CuMgInTe<sub>3</sub> (C222<sub>1</sub>, orthorhombic), (011)-oriented surface by r2SCAN+rVV10 => surface energy per unit area 0.46 J m⁻²
CsYCdSe<sub>3</sub> (Cmcm, orthorhombic) by r2SCAN+rVV10 => modulus of elasticity in shear 18 GPa, Young's modulus (Y) 44 GPa
HgSiF<sub>6</sub> (R-3, rhombohedral) by r2SCAN+rVV10 => calculated density 5.93 g/cc, formation energy with respect to competing phases -30 meV atom⁻¹, E<sub>coh</sub> per atom 4.14 eV/atom
ScFe<sub>4</sub>Si<sub>2</sub> (Pnnm, orthorhombic) by DFT (r2SCAN) => maximum local magnetic moment 2.43 μB, saturation magnetic polarisation J<sub>s</sub> 0.00 T, Fermi-level spin polarization magnitude 0.00 %, FM stabilisation energy against the most favourable competing order -7 meV per magnetic atom
Zr3Fe4Si4 (Immm), no spin by DFT (r2SCAN) => average volume per atom 14.1 Å^3/atom
ordered GeSe<sub>0.5</sub>S<sub>0.5</sub> (P2<sub>1</sub>/m, monoclinic) by r2SCAN+D4 => average volume per atom 22.6 Å^3/atom
V<sub>54</sub>O (P-4m2, tetragonal), spin polarisation off by DFT (r2SCAN) => average volume per atom 13.2 Å^3/atom
Mo4Cr3 (I4/mmm) by DFT (r2SCAN) => maximum local magnetic moment 2.21 μB, saturation magnetic polarisation J<sub>s</sub> 0.00 T, Fermi-level spin polarization magnitude 0.00 %, FM stabilisation energy against the most favourable competing order -140 meV per magnetic atom
NaSn3Se6 (P21/m) by DFT (r2SCAN) => net spin moment 0.00 μB per atom
Ca<sub>3</sub>Zn<sub>2</sub>P<sub>4</sub> (C2/m, monoclinic) by DFT (r2SCAN) => lowest energy change on exchanging the positions of two dissimilar atoms 2.59 eV
Dy<sub>2</sub>Au<sub>3</sub>Ga<sub>5</sub> (Cmc2<sub>1</sub>, orthorhombic), neutral gallium vacancy, Ga-rich conditions by DFT (r2SCAN) => E<sub>f</sub> 1.09 eV
Ag2BiCuSe4 (I-42m), (102) surface by r2SCAN+rVV10 => surface energy per unit area 0.37 J m⁻²